Computed values

According to harmonic transition-state theory on rev-vdW-DF2, the reaction Ru(CH2CHCHCH2)(CO)2* → Ru(CO)2* + CH2CHCHCH2* on Ru(0001) (remark: this method missed its lab check on barriers; a ligand is bound by another atom than usual; the saddle has no imaginary mode on a rigid slab) has a log10 of the reverse rate coefficient in s⁻¹ per surface site at 300 °C, for unit coverages of the reacting species of 7.6.